Simulation summary

Formula; Space group; Case; Method; Remark; Result
diffusion of subsurface O toward the Al/Rh-terminated RhAl(110) surface; -; the most weakly bound atom of an adsorbed layer of 5.3 O atoms/nm² (4 per cell), with the others left on the surface, from its most stable site 2.15 to 4.3 Å deep to that up to 2.15 Å deep; r²SCAN+rVV10 + harmonic transition-state theory on rescaled rev-vdW-DF2 geometries and vibrations; not checked against measurements; "log10 of the rate constant in s⁻¹ (200 °C) 10.8; log10 of the rate constant in s⁻¹ (300 °C) 11.2; log10 of the rate constant in s⁻¹ (400 °C) 11.5"
dissociation of cyclo[CH2CH2CHCHCH]* into CpH* and H* on the Co(0001) surface; -; -; harmonic transition-state theory on r²SCAN+rVV10//rev-vdW-DF2; the same calculation in rev-vdW-DF2 missed its lab check on barriers; "log10 of the forward rate constant in s⁻¹ (200 °C) 11.9; log10 of the forward rate constant in s⁻¹ (300 °C) 12.1; log10 of the forward rate constant in s⁻¹ (400 °C) 12.3; log10 of the backward rate constant in s⁻¹ (300 °C, per site at unit coverages) 7.4"
Ba-doped monoclinic ZrO2 (P21/c) with Ba on 3.12% of cation sites and charge-compensating vacancies on 1.56% of O sites; -; clamped to the polar phase's (111) plane at +1% biaxial strain, in its own lowest orientation, one quasi-random Zr31BaO63 cell; r²SCAN+rVV10; -; "effective coordination number of Ba 6.4; mean bond length of Ba 2.587 Å; effective coordination number of Zr 6.6; mean bond length of Zr 2.133 Å; effective coordination number of O 3.3; mean bond length of O 2.130 Å"
indium; No. 139; body-centred tetragonal structure, in tension along [100], other stresses relaxed; RPBE; "not checked against measurements; in r2SCAN the structure is unstable, or nearly so, even before it's strained; so low a stress is rough, and there may be a later peak; the functionals may not fail in the same way; earlier instabilities weren't tested"; engineering tensile strain at the peak stress 10 %
Si2Cl6_ads → 2 SiCl3_ads on TiSi(210) (Si termination, b < c < a); -; -; harmonic transition-state theory on r²SCAN+rVV10//rev-vdW-DF2; "the same calculation in rev-vdW-DF2 missed its lab check on barriers; DFT didn't follow the whole path"; "log10 of the forward rate constant in s⁻¹ (200 °C) 5.7; log10 of the forward rate constant in s⁻¹ (300 °C) 7.0; log10 of the forward rate constant in s⁻¹ (400 °C) 7.8; log10 of the backward rate constant in s⁻¹ (300 °C, per site at unit coverages) -11.2; log10 of the reaction probability per collision from the gas (300 °C) -2.2"
Cu substituting for Al at the (211) twin boundary in θ-CuAl2; -; most stable site, one antisite atom per 0.74 nm²; r2SCAN; -; "shortest Cu-Al distance from the antisite atom 2.45 Å; shortest Cu-Cu distance from the antisite atom 2.48 Å; Bader charge of the Cu antisite atom -0.89 e; Voronoi volume of the Cu antisite atom 14.4 Å³"
In2O3 (amorphous); -; "O atom (bonded to 3 In; 2.46 Å from the defect) at an O vacancy holding two H (charge +2; as one H on metal and a hydroxyl; the missing O was bonded to 4 In; nearest metals In at 2.1 Å, In at 2.5 Å, In at 2.8 Å, In at 2.9 Å and In at 3.5 Å)"; r2SCAN; "not checked against measurements; a learned potential made the glass; without the cell's charged background, about 0.2 eV higher per unit of positive charge; with the core hole its sign may differ"; "initial-state O 1s binding-energy shift (relative to its element's mean in the defect-free film) 0.43 eV; initial-state O 1s binding-energy shift (relative to the same atom without the defect) 0.43 eV"
reaction Ti(N(CH3)2)2Cl2* → Ti(N(CH3)2)2Cl* + Cl* on N/Ti-terminated TiN(100); -; -; harmonic transition-state theory on rev-vdW-DF2; this method missed its lab check on barriers; "log10 of the forward rate constant in s⁻¹ (200 °C) 1.8; log10 of the forward rate constant in s⁻¹ (300 °C) 3.9; log10 of the forward rate constant in s⁻¹ (400 °C) 5.3; log10 of the backward rate constant in s⁻¹ (300 °C, per site at unit coverages) 10.1; log10 of the reaction probability per collision from the gas (300 °C) 0.0"
reaction Mo((CH3)3CN)2(N(CH3)2)2* + O* → Mo(CH3C(CH2)(CH3)N)((CH3)3CN)(N(CH3)2)2* + OH* on Mo(321); -; -; RPBE//rev-vdW-DF2; this method puts whole depositions too far uphill; reaction energy (each species adsorbed separately) -0.05 eV
HfF4(100) with one added HfF4 unit; -; reaction Hf* + F* + HCOOH(g) → Hf(HCOO)* + HF(g) at the added Hf atom (originally bonded to 6 F), 1.52 nm² cell; RPBE//r²SCAN+rVV10; not checked against measurements; reaction energy of the ligand's uptake 0.32 eV
amorphous 1:1:4 indium-gallium-zinc oxide; -; "Zn atom (neighbours O at 1.97, 1.99, 2.00 and 2.02 Å; nearest metal Zn at 2.80 Å; 4.6 Å from the defect) at an O vacancy (charge +1; the missing O was bonded to 1 Ga and 2 Zn; nearest metals Ga at 1.7 Å, Zn at 1.9 Å, Zn at 2.8 Å, Ga at 3.3 Å and Zn at 3.4 Å)"; r2SCAN; "a learned potential made the glass; this form is never the stable one in HSE06"; "net s spin on the atom (in its PAW sphere) 0.001 electrons; net p spin on the atom (in its PAW sphere) 0.001 electrons; net d spin on the atom (in its PAW sphere) 0.001 electrons"
a-InGaO (In:Ga = 3:1); -; "In atom (bonded to 5 O; to 6 O without the defect; 2.52 Å from the defect) at an O vacancy holding one H (charge +1; as H on metal; the missing O was bonded to 3 In and 1 Ga; nearest metals Ga at 1.7 Å, In at 2.2 Å, In at 2.5 Å, Ga at 3.3 Å and In at 3.4 Å)"; LAK on r²SCAN geometries; "such values missed their lab check, which had only other elements; a learned potential made the glass"; quadrupole coupling C_Q of ¹¹⁵In 131 MHz
niobium-doped tetragonal ZrO2 (P42/nmc), 12.5% of cation sites occupied by Nb, with compensating vacancies on 3.12% of cation sites; -; stress-free, one quasi-random Zr27Nb4O64 cell; r2SCAN; the same calculation in r2SCAN+rVV10 missed its lab check; energy relative to the polar Pca21 phase 15.5 meV per formula unit
α-aluminum oxide; -; point defect W_i, charge +1, spin 1/2, about Ci symmetry; PBEsol on HSE06 geometries; -; "net spin on all the Al atoms 0.05 electrons; net spin on all the O atoms 0.27 electrons; net spin on all the W atoms 0.68 electrons"
gas-phase dissociation BMe(NH2)2 → BMe(NH2) + NH2; -; -; ωB97M-V//ωB97X-D3(BJ); not checked against measurements; bond dissociation energy at 0 K 5.52 eV
a-GaZnO (Ga:Zn = 1:2); -; "O atom (bonded to 4 Zn; 3.11 Å from the defect) at an O vacancy (charge +2; the missing O was bonded to 4 Zn; nearest metals Zn at 2.1 Å, Zn at 2.4 Å, Zn at 2.5 Å, Zn at 2.9 Å and Ga at 3.0 Å)"; HSE06 on r²SCAN geometries; "such values missed their lab check; a learned potential made the glass; includes a lasting rearrangement of the glass; the sign means little, as η is near 1"; quadrupole coupling C_Q of ¹⁷O -2.32 MHz
amorphous 5:1:3 indium-gallium-zinc oxide; -; O atom (bonded to 4 In at 2.12 to 2.17 Å), defect-free, quenched sample 4; r²SCAN with semicore states; "such values missed their lab check; a learned potential made the glass"; quadrupole coupling C_Q of ¹⁷O -1.34 MHz
rutile germania; No. 136; point defect Mg_i; HSE06; "a further charge may be stable; a lower state may be missing; this method missed its lab check"; "highest stable charge 2 e; lowest stable charge 0.00 e"
silicon; -; nearest-neighbor Bi_Si–N_Si pair, charge 0, C3v symmetry, atom: the defect's N, with 3 Si as neighbours; r2SCAN; -; "single-atom (Einstein) wavenumber (stiffest axis, with all other atoms held) 603 cm-1; single-atom (Einstein) wavenumber (middle axis, with all other atoms held) 594 cm-1; single-atom (Einstein) wavenumber (softest axis, with all other atoms held) 333 cm-1"
gaseous Pb(OH); -; name: hydroxolead; binary-encounter-Bethe (BEB) theory on Hartree-Fock orbitals with an ωB97M-V threshold; "not checked against measurements; too low, as an outer core shell is left out"; "electron-impact ionization rate coefficient (Maxwellian electrons, kT = 2 eV) 8.3e-16 m³/s; electron-impact ionization rate coefficient (Maxwellian electrons, kT = 3 eV) 3.9e-15 m³/s; electron-impact ionization rate coefficient (Maxwellian electrons, kT = 5 eV) 1.6e-14 m³/s; electron-impact ionization rate coefficient (Maxwellian electrons, kT = 10 eV) 5.8e-14 m³/s"
polar orthorhombic (Pca21) Hf0.5Zr0.5O2 with Mg on 3.12% of the cation sites and compensating vacancies on 1.56% of the O sites; -; (111) film at -2% biaxial strain, one quasi-random Zr16Hf15MgO63 cell, uniform polarization reversal with oxygen crossing the cation planes, through Pbcm; LDA; "the same calculation in r2SCAN+rVV10 missed its lab check; real films switch at far lower fields"; "intrinsic coercive field from the path's steepest slope (forward) 16.8 MV/cm; intrinsic coercive field from the path's steepest slope (backward) 16.0 MV/cm"
N_O in amorphous In-Ga-Zn-O (In:Ga:Zn = 1:4:1); -; at an O site originally bonded to Ga at 1.85 Å, Ga at 1.90 Å, Ga at 2.13 Å, Zn at 2.20 Å; HISS; "a learned potential made the glass; not checked against measurements, and a related check on crystals missed; a single hole may be bound too weakly; one site in one model"; "transition level below conduction band (0/-1) 1.43 eV; transition level above valence band (0/-1) 2.38 eV"
IGZO; No. 10; nearest-neighbor Al_Zn–V_In pair, Ga and Zn ordered in rows, charge -1, spin 1/2, on the In site with 6 O at a mean 2.19 Å, about Cs symmetry, nucleus: In with 6 O at 2.10 to 2.28 Å, 2.22 Å from the atom with the most spin, mean of 2 alike; PBEsol on HSE06 geometries; -; "quadrupole coupling eQVzz/h of ¹¹⁵In 135 MHz; net spin on the atom (in its Voronoi cell) -0.004 electrons"
Rh(CH2CHCH2)(CO)2 adsorbed on Rh(211); -; -; detailed balance with unit sticking on RPBE//rev-vdW-DF2; the same calculation in rev-vdW-DF2 missed its lab check on binding energies; "log10 of the desorption rate constant in s⁻¹ (200 °C) -5.9; log10 of the desorption rate constant in s⁻¹ (300 °C) -1.7; log10 of the desorption rate constant in s⁻¹ (400 °C) 1.2"
dehydrated surface of amorphous SiO2 bearing strained, exposed Si centers and 1.4 free OH groups per square nanometer; -; reaction RuO4 → RuO3* + O* (opening one of the surface's Si-O bonds), 1.45 nm² cell; optB88-vdW//r²SCAN+rVV10; "r2SCAN+rVV10 missed its lab check on barriers; a higher saddle may lie on the way; an unconfirmed saddle; one patch of a glass that a learned potential made; the slab has a lower form"; "activation barrier (from the adsorbed state) 0.65 eV; transition-state energy (relative to the separated reactants) -0.16 eV"
H interstitial close to the Si(111)/SiO2 interface; -; 2.0 Å into the amorphous SiO2 from interface 2, bonded to 1 O at charge +1, bonded to 1 H at charge -1; HSE06; "one site in one model; the defect moves or rebonds away from this site; this method missed its lab check"; "transition level above valence band of Si (+1/0) 0.86 eV; transition level below conduction band of Si (+1/0) 0.26 eV; transition level above valence band of amorphous SiO2 (+1/0) 4.49 eV; transition level below conduction band of amorphous SiO2 (+1/0) 2.99 eV; transition level above valence band of Si (0/-1) 1.01 eV; transition level below conduction band of Si (0/-1) 0.11 eV"
bare C54-TiSi2(001); -; "F atom (bonded to C; F-C 1.34 Å; one of 2 alike) of intact adsorbed hexafluoroacetylacetone (enol), coverage 0.64 per nm²"; r²SCAN on r²SCAN+rVV10 geometries; "the thin slab distorts; the surface is metastable, as it has a lower form"; "Bader charge of F (ground state) -0.66 e; Bader charge of F (with the core hole, counting its charge) 0.04 e; adsorbate's gain of Bader electrons with the core hole (which overstates the charge transfer) 0.44"
ScBr3* + AlCl2* -> AlBrCl2* + ScBr2* on Al/Sc-terminated Al3Sc (111); -; -; harmonic transition-state theory on rev-vdW-DF2; "this method missed its lab check on barriers; the barrier may be too low, as DFT didn't follow the whole path"; "log10 of the forward rate constant in s⁻¹ (200 °C, per site at unit coverages) 4.0; log10 of the forward rate constant in s⁻¹ (300 °C, per site at unit coverages) 5.7; log10 of the forward rate constant in s⁻¹ (400 °C, per site at unit coverages) 6.8; log10 of the backward rate constant in s⁻¹ (300 °C, per site at unit coverages) 13.1"
substrate-free ZrO2 film 3 cation layers thick, cut parallel to the (112) plane of the tetragonal P42/nmc crystal; -; indexed on a 3.6 × 3.6 × 5.2 Å cell, bare, held to its symmetry; LDA on r²SCAN+rVV10 geometries; "not checked against measurements; keeps its phase only while its symmetry is held"; "surface energy (mean of both faces) 1.96 J/m²; energy relative to the bulk monoclinic (P21/c) phase 1565.0 meV per cation; magnitude of the difference between its faces' vacuum levels 0.00 eV"
substrate-free Hf0.5Zr0.5O2 film 6 cation layers thick, cut parallel to the (101) plane of the tetragonal P42/nmc crystal; -; indexed on a 3.6 × 3.6 × 5.2 Å cell, Hf and Zr in alternate planes, bare, doped with 1 Sr for Hf and 1 O vacancy per 45 Å² cell, dopants in the second cation layer; r²SCAN on r²SCAN+rVV10 geometries; "the same calculation in r2SCAN+rVV10 missed its lab check; the doped film is only metastable; the doped film is only metastable with the dopants in the middle"; segregation energy from the film's middle (negative if favorable) -2.184 eV per Sr
the gas-phase reaction Pt(MeCp)Me3 + H2 → PtHMe3 + MeCpH; -; -; ωB97M-V//PBE0-D3(BJ); "not checked against measurements; oxidative addition wasn't searched"; "activation enthalpy at 298 K (one step, from separated reactants) 170.4 kJ/mol; Gibbs energy of activation at 298 K and 1 bar (one step, from separated reactants) 204 kJ/mol; Gibbs energy of activation at 500 K and 1 bar (one step, from separated reactants) 229 kJ/mol; Gibbs energy of activation at 700 K and 1 bar (one step, from separated reactants) 255 kJ/mol"
gaseous AlCl2(OH2)⁺; -; singlet, cation of: aquadichloroaluminium; ωB97X-D3(BJ); -; "zero-point energy 0.798 eV; lowest harmonic wavenumber 147 cm-1; highest harmonic wavenumber 3804 cm-1"